First-principles data

rhombohedral Ba2Pd6GaP (space group #166) | r2SCAN | Bader volume averaged over Ba sites: 26.1 Å^3 | Bader volume averaged over Pd sites: 21.3 Å^3 | Bader volume averaged over Ga sites: 15.3 Å^3 | Bader volume averaged over P sites: 15.7 Å^3
triclinic C16H13ClINO (space group #2) | r²SCAN+rVV10 | computed E_g^dir (with SOC): 2.99 eV